Computed values

Within r²SCAN, MoFe2 Laves phase [P63/mmc] is found to have a compression modulus of 201 GPa.
Within r²SCAN, the (110) face of NbPd7 [C2/m, No. 12] is found to have a surface energy σ of 1.69 J m⁻².
CuAlGeSe4 [I-4] was studied in Boltzmann equation in r2SCAN, where its off-diagonal fraction κ_OD/κ_L at 300 K (BTE, r2SCAN) equals 0.99 %, its κ_L,max/κ_L,min at 300 K (r2SCAN, BTE) equals 1.12, its lattice thermal conductivity along the least conductive direction at 300 K (BTE, r2SCAN) equals 6.70 W/(m·K), its average phonon linewidth-to-frequency ratio at 300 K from the Boltzmann transport equation with r2SCAN equals 1.39 % and its Tr(κ_L)/3 at 300 K from DFT (r2SCAN) and the Boltzmann transport equation equals 6.96 W/(m·K).
Within r2SCAN+rVV10, rock-salt CaTe [Fm-3m, No. 225] is found to have a calculated E_g (direct) of 3.01 eV.